| Formula | Space group | Method | Result |
|---|---|---|---|
| orthorhombic Cu<sub>2</sub>VO<sub>5</sub> | Pnnm | r²SCAN | number of 3d electrons per copper atom in filled states 9.1; copper 3d band centre (filled states only, valence band top at zero) -2.59 eV; number of 3d electrons per vanadium atom in filled states 2.9; vanadium 3d band centre (filled states only, valence band top at zero) -3.73 eV; number of 2p electrons per oxygen atom in filled states 4.9; oxygen 2p band centre (filled states only, valence band top at zero) -3.32 eV |
| tetragonal Ti<sub>4</sub>Rh<sub>5</sub>Cu | P4/mmm | r²SCAN | number of 3d electrons per titanium atom in filled states 2.7; mean energy of the filled titanium 3d states measured from the Fermi level -2.94 eV; number of 4d electrons per rhodium atom in filled states 8.3; mean energy of the filled rhodium 4d states measured from the Fermi level -3.42 eV; number of 3d electrons per copper atom in filled states 9.7; mean energy of the filled copper 3d states measured from the Fermi level -2.65 eV |
| WMo2Te2Se2S2 | P3m1 | r²SCAN+rVV10 | number of 5p electrons per tellurium atom in filled states 4.0; tellurium 5p band centre (filled states only, valence band top at zero) -3.41 eV; number of 4p electrons per selenium atom in filled states 4.2; selenium 4p band centre (filled states only, valence band top at zero) -3.92 eV; number of 3p electrons per sulfur atom in filled states 4.3; sulfur 3p band centre (filled states only, valence band top at zero) -4.71 eV |
| orthorhombic Co<sub>5</sub>Ir | Pmmn | r²SCAN | number of 3d electrons per cobalt atom in filled states 7.7; mean energy of the filled cobalt 3d states measured from the Fermi level -2.96 eV; number of 5d electrons per iridium atom in filled states 8.1; mean energy of the filled iridium 5d states measured from the Fermi level -3.65 eV |
| rhombohedral EuSn<sub>2</sub>Br<sub>6</sub> | R-3m | r²SCAN+rVV10 | number of 4p electrons per bromine atom in filled states 5.3; mean energy of the filled bromine 4p states measured from the Fermi level -4.55 eV |
| orthorhombic BaPdCuAl<sub>5</sub> | Imm2 | r²SCAN | number of 3p electrons per aluminum atom in filled states 2.3; mean energy of the filled aluminum 3p states measured from the Fermi level -3.27 eV |
| monoclinic ZnIn<sub>6</sub>Bi | C2/m | r²SCAN | number of 6s electrons per bismuth atom in filled states 1.8; mean energy of the filled bismuth 6s states measured from the Fermi level -10.67 eV; number of 6p electrons per bismuth atom in filled states 3.2; mean energy of the filled bismuth 6p states measured from the Fermi level -2.54 eV |
| Ce2Zn5Pb | Cmcm | r²SCAN | number of 5d electrons per cerium atom in filled states 2.7; mean energy of the filled cerium 5d states measured from the Fermi level -2.05 eV; number of 4f electrons per cerium atom in filled states 1.2; mean energy of the filled cerium 4f states measured from the Fermi level -0.34 eV; number of 3d electrons per zinc atom in filled states 10; mean energy of the filled zinc 3d states measured from the Fermi level -7.36 eV |
| triclinic C<sub>24</sub>H<sub>40</sub>N<sub>2</sub>Si<sub>2</sub> | P-1 | r²SCAN+rVV10 | number of 2p electrons per carbon atom in filled states 3.1; carbon 2p band centre (filled states only, valence band top at zero) -4.05 eV |
| monoclinic NdAlGe<sub>2</sub>O<sub>7</sub> | P2<sub>1</sub>/c | r²SCAN | number of 5d electrons per neodymium atom in filled states 1.1; neodymium 5d band centre (filled states only, valence band top at zero) -2.72 eV; number of 3p electrons per aluminum atom in filled states 0.7; aluminum 3p band centre (filled states only, valence band top at zero) -3.75 eV; number of 4s electrons per germanium atom in filled states 0.6; germanium 4s band centre (filled states only, valence band top at zero) -7.30 eV |
| orthorhombic La<sub>3</sub>ScSi<sub>2</sub> | Immm | r²SCAN | number of 5d electrons per lanthanum atom in filled states 2.2; mean energy of the filled lanthanum 5d states measured from the Fermi level -1.59 eV; number of 4f electrons per lanthanum atom in filled states 0.1; mean energy of the filled lanthanum 4f states measured from the Fermi level -1.10 eV; number of 3d electrons per scandium atom in filled states 1.7; mean energy of the filled scandium 3d states measured from the Fermi level -1.24 eV |
| Ba4Os6O18Cl | I23 | r²SCAN | number of 3p electrons per chlorine atom in filled states 5.7; mean energy of the filled chlorine 3p states measured from the Fermi level -3.18 eV |